DFT results

Q: What does GGA-PBEsol give for HfTiCu₂Ge₂ (I4mm)?
A: The formation energy is -0.53 eV atom⁻¹.

Task: estimate the PBE+D3(BJ) result for ordered Cs₀.₂₅K₀.₇₅ (P4/mmm) (remark: doubtful: it includes the strain energy of another functional's geometry).
Answer: formation energy 0.01 eV atom⁻¹

Task: estimate the r2SCAN meta-GGA result for Ge3Sn5 (Cm) (remark: doubtful: it includes the strain energy of another functional's geometry).
Answer: formation energy 0.04 eV atom⁻¹

Q: What does PET-OMat-S (machine-learned potential) give for La2NiPd3Zn3Ge3 (P3m1)?
A: The formation energy is -0.58 eV atom⁻¹.

Q: What does PBEsol+D3 give for luzonite-type In₀.₂₅Ga₀.₇₅P?
A: The formation energy is -0.33 eV atom⁻¹.

Task: estimate the r2SCAN meta-GGA result for LiSi₂N₃ (Cmc2₁) (remark: doubtful: it includes the strain energy of another functional's geometry).
Answer: formation energy -1.37 eV atom⁻¹

Task: estimate the WC result for a sheet of beta-InSe (P63/mmc) (1 layer) (remark: doubtful: it includes the strain energy of another functional's geometry).
Answer: formation energy -0.48 eV atom⁻¹

Task: estimate the PET-OMat-S (machine-learned potential) result for GaBAl₆P₈ (P1).
Answer: formation energy -0.50 eV atom⁻¹